Calculated properties

1. Ca₅Si₃ (space group I4/mcm), (112) surface plane, terminated by Ca over 2 Ca: DFT (r2SCAN) work function φ 2.64 eV
2. Hf₇ZrO₁₆ (space group P1̄), Hf vacancy defect (VHf), site 2i at 0.33 0.09 0.97: r2SCAN with HSE06 band edges ZPL position for electron capture by a center of charge -3 3.59 eV, structural relaxation energy after a defect of charge -3 captures an electron 1.49 eV, average phonon energy ⟨ħω⟩ for electron trapping at a defect of charge -3 56 meV, Huang–Rhys factor (lower bound) for electron capture in the -3 charge state 26.3, classical energy barrier to non-radiative electron capture by the defect in charge state -3 0.74 eV, photoluminescence peak energy for radiative recombination of a conduction-band electron with the defect in charge state -3 2.10 eV
3. Zr2Au (space group I4/mmm), (001) surface, ending in half a plane of Au over Zr: DFT (r2SCAN) perpendicular relaxation of the outermost gold atoms away from the slab's central plane -0.20 Å
4. bixbyite In2O3 (space group Ia-3), C on O's site next to Ge on In's site: PBE0 (remark: the host may rearrange around C_O–Ge_In(+7); C_O–Ge_In(+7) may not be converged; C_O(+6) may not be converged) association energy for C_O⁶⁺ + Ge_In⁺ → (C_O-Ge_In)⁷⁺ (positive = bound) -1.33 eV
5. InTaOBr₂Cl₂ (space group C2): r2SCAN+rVV10 E_f -1.60 eV/atom
6. HoRuSi (space group Pnma), (100) surface, ending in Ho over Ru: DFT (r2SCAN) work function φ 2.70 eV
7. La2HfSe5 (space group Pnma), (011) surface, ending in La over Se, from the bulk band edges: DFT (r2SCAN) ionization potential 4.29 eV
8. T2-V₅SiB₂, (001) surface plane, terminated by half a layer of Si over 2 V: DFT (r2SCAN) perpendicular relaxation of the outermost silicon atoms away from the slab's central plane -0.07 Å